amorphous InGaZnO4 of low density (5.24 g/cm³), O atom (bonded to 2 In, 1 Ga and 1 Zn; 3.68 Å from the defect) at an O vacancy holding one H (charge -1; as H on metal; the missing O was bonded to 2 Ga and 1 Zn; nearest metals Zn at 1.5 Å, Ga at 1.7 Å, Ga at 2.1 Å, In at 3.3 Å and In at 3.8 Å); HSE06 on r²SCAN geometries (remark: such values missed their lab check; a learned potential made the glass; metals trap two of the electrons, and in HSE06 such forms are almost never as stable as charge +1); ¹⁷O quadrupolar coupling constant C_Q -2.32 MHz